crystal & method & remark & result \\
\hline
BaWO$_{4}$ (001) (I4$_{1}$/a) covered by Pt (100) (Fm$\bar{3}$m) & r2SCAN+rVV10 with HSE06 band edges & this method failed a lab check: a barrier's change between two metals on one substrate & n-type Schottky barrier height 2.37 eV; p-type Schottky barrier height 3.85 eV \\
single-layer MoSSe (Se side down) contacted by RuAl (110) & r2SCAN+rVV10 with HSE06 band edges & this method failed a lab check: a barrier's change between two contacts, against spectra & n-type Schottky barrier height 0.916 eV; p-type Schottky barrier height 1.031 eV \\
single-layer PtTe$_{2}$ contacted by RuO$_{2}$ (110) & r2SCAN+rVV10 with HSE06 band edges & this method failed a lab check: a barrier's change between two contacts, against spectra & n-type Schottky barrier height 0.833 eV; p-type Schottky barrier height -0.182 eV \\
W (110) on top of ZrO$_{2}$ (101) (tetragonal zirconia type) & r2SCAN+rVV10 with HSE06 band edges & - & n-type Schottky barrier height 1.67 eV \\
Si$_{3}$N$_{4}$ (10$\bar{1}$0) (P31c) covered by Pm (0001) (P6$_{3}$/mmc) & r2SCAN+rVV10 with HSE06 band edges & this method failed a lab check: a barrier's change between two metals on one substrate; 4f levels left out & n-type Schottky barrier height 3.28 eV; p-type Schottky barrier height 2.86 eV \\
P-3m1 PtSe2(0001) on P21/c As2S3(010) & r2SCAN+rVV10 with HSE06 band edges & this method failed a lab check: a barrier's change between two metals on one substrate & n-type Schottky barrier height 1.34 eV; p-type Schottky barrier height 1.37 eV \\
ZrNi$_{2}$Ga–SiGe (001) interface & r2SCAN with HSE06 band edges & this method failed its lab check & n-type Schottky barrier height 0.60 eV; p-type Schottky barrier height 0.43 eV \\
La$_{3}$Sn$_{7}$–AlGaAs$_{2}$ (110) interface & r2SCAN with HSE06 band edges & this method failed its lab check & n-type Schottky barrier height 1.08 eV; p-type Schottky barrier height 0.66 eV \\
Ag (111) on top of scheelite-type CaMoO$_{4}$ (112) & r2SCAN+rVV10 with HSE06 band edges & - & n-type Schottky barrier height 0.78 eV \\
NiSi$_{2}$–Si (001) interface, with interfacial Ca & r2SCAN with HSE06 band edges & this method failed its lab check & n-type Schottky barrier height -0.04 eV; p-type Schottky barrier height 1.15 eV \\
AlSb (100) (F$\bar{4}$3m) covered by Ir$_{2}$P (100) (Fm$\bar{3}$m) & r2SCAN+rVV10 with HSE06 band edges & this method failed a lab check: a barrier's change between two metals on one substrate & n-type Schottky barrier height 1.01 eV; p-type Schottky barrier height 0.54 eV \\
BaSiF$_{6}$ (11$\bar{2}$0) (R$\bar{3}$m) covered by NdZn (110) (Pm$\bar{3}$m) & r2SCAN+rVV10 with HSE06 band edges & this method failed a lab check: a barrier's change between two metals on one substrate; 4f levels left out & n-type Schottky barrier height 2.50 eV; p-type Schottky barrier height 7.82 eV \\
RuGa–H-terminated diamond (001) interface & r2SCAN with HSE06 band edges & this method failed its lab check & n-type Schottky barrier height 4.93 eV; p-type Schottky barrier height 0.37 eV \\
Ni (001) on top of Si$_{3}$N$_{4}$ (10$\bar{1}$0) (β-silicon nitride type) & r2SCAN+rVV10 with HSE06 band edges & - & n-type Schottky barrier height 3.68 eV \\
PtGe$_{2}$–InAlAs$_{2}$ (110) interface & r2SCAN with HSE06 band edges & this method failed a lab check: a barrier's change between two contacts on one III–V crystal; this method failed a lab check: a barrier's change between two nitrides or other such compounds on Si or Ge & n-type Schottky barrier height 0.82 eV; p-type Schottky barrier height 0.54 eV \\
Ru(0001) on PbF2(110) (fluorite structure) & r2SCAN+rVV10 with HSE06 band edges & - & n-type Schottky barrier height 2.35 eV \\